compound  symmetry  case  theory  remark  result
vanadium trialuminide  I4/mmm  D022 structure, in shear on (001) along [110], other stresses relaxed  r2SCAN  run without spin, though a magnetic state lies lower at the highest stress  volumetric strain at a shear strain of 1.4% 0.0 %; volumetric strain at a shear strain of 3.5% 0.1 %; volumetric strain at a shear strain of 7% 0.5 %; volumetric strain at a shear strain of 10.5% 1.1 %; volumetric strain at a shear strain of 14% 1.9 %; volumetric strain at a shear strain of 17.5% 2.8 %
monoclinic HfO2  P21/c  Mg on Hf's site next to a vacancy of O, on the O site with 4 Hf neighbours at a mean 2.20 Å, net spin 1 μB at charge -1 and 0 μB at charge -2, in a metastable form at charge -1  HSE06  such values missed their lab check  E(q = -1, Req of q = -2) − E(q = -1, Req of q = -1) 1.01 eV; Huang–Rhys factor S for relaxation in charge state -1 from the geometry of charge state -2 30; ħω_eff, charge state q = -1, along the -1/-2 configuration coordinate 27 meV; E(q = -2, Req of q = -1) − E(q = -2, Req of q = -2) 0.99 eV; Huang–Rhys factor S for relaxation in charge state -2 from the geometry of charge state -1 29; ħω_eff, charge state q = -2, along the -1/-2 configuration coordinate 27 meV
4H-SiC  P63mc  Ga on Si's site next to interstitial H, 4H polytype, charge -1, spin 1/2, on the quasi-cubic site of Si, about Cs symmetry, nucleus: Si with 4 C at 1.85 to 1.90 Å, 3.9 Å from the atom with the most spin, mean of 2 alike  HSE06  this charge is never the stable one  spin-up minus spin-down electron count in the atom's Voronoi cell 0.019 electrons; s-orbital spin population in the atom's PAW sphere 0.004 electrons; p contribution to the site's PAW-sphere spin magnetisation 0.011 electrons; d-projected spin magnetization within the atom's PAW sphere 0.001 electrons
extra O atom at an interstitial site near the amorphous HfO2/amorphous InGaZnO4 interface  -  4.5 Å into the amorphous InGaZnO4 from interface 2, bonded to 2 O at charge +2, bonded to 1 In + 2 Zn at charge -2  HISS  one site in one model; not converged with the cell's size; its depth differs with its charge; the same calculation in HSE06 missed its lab check  disproportionation energy U_eff for 2 D^q → D^(q+1) + D^(q−1), q = 0 0.54 eV
reaction Ni(CH2CHCH2)(Cp)* → Ni(cyclo[CCHCHCHCH])(CH2CHCH2)* + H* on Ni-terminated δ-Ni2Si(100) (axes b < a < c) precovered with 22.9 Ni per nm²  -  1.05 nm² cell  rev-vdW-DF2  this method missed its lab check on clean surfaces' barriers; the program warned about an electronic state  TS energy vs. gas-phase reactant -3.26 eV; coverage-induced shift of the transition-state energy from its clean-surface value, both relative to the gas phase -1.43 eV
alpha-aluminum oxide  -  Tc_Al center, net spin 2 μB at charge +2 and 3 μB at charge +1  r²SCAN + one-dimensional multiphonon theory with HSE06 coupling  such values missed their lab check badly, and real capture can be far faster  hole trapping cross-section at 300 K, direct multiphonon mechanism, trap charge +1 before capture 5.3e-19 cm²
(0001)-oriented β-Si3N4 with surface concentrations of 6.0 × 10¹⁴ NH2/cm² and 6.0 × 10¹⁴ NH/cm²  -  surface N atom (bonded to H and Si, and to N of the adsorbate; level with the adsorbate-free surface's top heavy atom) beside reacted atomic N (turned into NH (with H from the slab, on N)), coverage 0.67 per nm²  r²SCAN on r²SCAN+rVV10 geometries  other products may be lower  Bader atomic charge q(N) in the electronic ground state -1.09 e; q_Bader(N) with the core hole (hole charge included) -1.07 e; ground-state local spin moment of N 0.21 μB; site-resolved N spin moment after core-hole creation 0.10 μB
molybdenum disulphide  -  recoil event initiated on the sulfur sublattice, 2H polytype, bonded to 3 Mo, 150-atom cell at 0 K, at r2SCAN+rVV10's lattice, kicked about 3° off [0001], 47° from pointing at a bonded neighbour, on a line that passes 0.2 Å from the S atom 3.1 Å ahead, one trajectory after a recoil of 32.6 eV  r2SCAN  not checked against measurements  highest potential energy of any trajectory frame, referenced to the ideal crystal 24.38 eV
monoclinic zirconium dioxide  P21/c  (Cl_O–Mg_Zr) defect complex, charge -2, spin 1/2, on the O site with 3 Zr at a mean 2.09 Å, about C1 symmetry, nucleus: Zr with 6 O at 2.12 to 2.29 Å and 1 Cl at 2.48 Å, with the most spin  DD-PBE0 on HSE06 geometries  not checked against measurements  quadrupolar coupling constant of ⁹¹Zr -17.1 MHz
hafnium orthosilicate  I41/amd  (Si_Hf–Vac_O) defect complex, charge -1, spin 1/2, about C1 symmetry, nucleus: Si with 3 O at 1.74 to 1.76 Å, part of the defect and with the most spin  DD-PBE0 on HSE06 geometries  the isotropic part lacks core polarization  A_iso(²⁹Si) -2421 MHz; ²⁹Si anisotropic hyperfine parameter b (with A∥ = a + 2b) -49.8 MHz
amorphous In-Zn oxide (In:Zn = 1:3)  -  O atom (neighbours Zn at 1.89 Å (which has 4 O), Zn at 1.93 Å (4 O), Zn at 2.09 Å (4 O), In at 2.11 Å (5 O)), defect-free, quenched sample 6, 1 eV broadening, energy scale calibrated to ZnO's measured peak  LAK with a full core hole on r²SCAN geometries  such values missed their lab check; a learned potential made the glass  O K-edge absorption threshold (taken at a cross-section of 0.25 Mb) 531.85 eV; intensity-weighted mean energy of the O K-edge absorption (528–548 eV) 538.91 eV; location of the 1st of 4 maxima in the O K-edge absorption cross-section 533.9 eV; O K-edge absorption peak energy (2nd of 4 peaks) 537.3 eV; O K-edge XAS peak energy E_peak (3rd of 4) 539.0 eV; X-ray absorption peak energy Ep (O K edge, 4th of 4 peaks) 543.2 eV
gaseous W(CO)5(CNMe)  -  name: pentacarbonyl(methyl isocyanide)tungsten  binary-encounter-Bethe (BEB) theory on G0W0 levels//ωB97X-D3(BJ)  not checked against measurements  total cross section for ionization by electron impact at 50 eV 26.4 Å²; total cross section for ionization by electron impact at 70 eV 28.5 Å²; total cross section for ionization by electron impact at 100 eV 28.3 Å²; total cross section for ionization by electron impact at 200 eV 23.4 Å²; total cross section for ionization by electron impact at 500 eV 14.2 Å²; total cross section for ionization by electron impact at 1000 eV 8.71 Å²